{"formula": "gas-phase reaction Al(CH3CH(CH3)O)(C2H5)2 → AlH(CH3CH(CH3)O)(C2H5) + C2H4", "xc": "optB88-vdW//PBE0-D3(BJ)", "remark": "the same calculation in ωB97M-V missed its lab check", "ΔH_rxn at 298 K [kJ mol⁻¹]": 110.3}
{"formula": "protonolysis reaction ZrF₄(g) + HI(g) → ZrF₃I(g) + HF(g)", "xc": "PBE0-D3(BJ)//ωB97X-D3(BJ)", "remark": "the same calculation in ωB97M-V missed its lab check on transition metals' reaction enthalpies", "heat of reaction ΔH at 298 K [kJ mol⁻¹]": 32.9}
{"formula": "the gas-phase reaction BCl2(NHiPr) → BCl2(NH2) + propene", "xc": "PBE0-D3(BJ)", "remark": "not checked against measurements", "heat of reaction at 298 K (ΔH, negative if exothermic) [kJ mol⁻¹]": 85.6, "reaction entropy at 298 K and 1 bar [J/(mol K)]": 171}
{"formula": "gas-phase reaction CH3CH(OH)CH2NCH2 → CH2CHCH2NCH2 + H2O", "xc": "CCSD(T)//PBE0-D3(BJ)", "remark": "not checked against measurements", "ΔH_rxn at 298 K [kJ mol⁻¹]": 64.6}
{"formula": "gas-phase reaction TiCp2Me2 + H2 → TiCp2HMe + CH4", "xc": "r2SCAN-D4//PBE0-D3(BJ)", "remark": "not checked against measurements", "heat of reaction at 298 K (ΔH, negative if exothermic) [kJ mol⁻¹]": -43.3}
{"formula": "gas-phase reaction Sn(iPr)(NMe2)3 + HF → SnF(NMe2)3 + C3H8", "xc": "CCSD(T)//PBE0-D3(BJ)", "remark": "not checked against measurements", "heat of reaction at 298 K (ΔH, negative if exothermic) [kJ mol⁻¹]": -78.3}
{"formula": "homogeneous gas reaction in which SiH₂I₂ and AlH₃ swap ligands to yield SiH₃I and AlH₂I", "xc": "r2SCAN-D4//ωB97X-D3(BJ)", "remark": "not checked against measurements", "heat of reaction ΔH at 298 K [kJ mol⁻¹]": -76.9}
{"formula": "the gas-phase protolysis TiI4 + CH3CH(CH3)OH → Ti(CH3CH(CH3)O)I3 + HI", "xc": "ωB97M-V//ωB97X-D3(BJ)", "remark": "this method missed its lab check on transition metals' reaction enthalpies", "heat of reaction ΔH at 298 K [kJ mol⁻¹]": -46.3, "ΔGr at 1 bar and 100 °C [kJ mol⁻¹]": -46.4, "ΔGr at 1 bar and 200 °C [kJ mol⁻¹]": -46.0, "ΔGr at 1 bar and 300 °C [kJ mol⁻¹]": -45.7, "ΔGr at 1 bar and 400 °C [kJ mol⁻¹]": -45.4}
{"formula": "the gas-phase ligand exchange IrCl(CO)3 + AlH(CH3)2 → IrH(CO)3 + Al(CH3)2Cl", "xc": "PBE0-D3(BJ)//ωB97X-D3(BJ)", "remark": "not checked against measurements", "heat of reaction ΔH at 298 K [kJ mol⁻¹]": -105.1}
{"formula": "the gas-phase reaction Ti(OMe)4 → TiH(OMe)3 + HCHO", "xc": "ωB97M(2)//PBE0-D3(BJ)", "remark": "not checked against measurements", "heat of reaction at 298 K (ΔH, negative if exothermic) [kJ mol⁻¹]": 230.1}
{"formula": "gas-phase reaction Si(CH3)3(OCH(CH2N(CH3)2)(CH3)) → CH3N(CH3)CH2CHCH2 + Si(CH3)3(OH)", "xc": "optB88-vdW//PBE0-D3(BJ)", "remark": "not checked against measurements", "ΔH_rxn at 298 K [kJ mol⁻¹]": 65.0}
{"formula": "gas-phase reaction Y(NEt2)3 + NH3 → Y(NH2)(NEt2)2 + HNEt2", "xc": "CCSD(T)//PBE0-D3(BJ)", "remark": "not checked against measurements", "heat of reaction at 298 K (ΔH, negative if exothermic) [kJ mol⁻¹]": 12.0}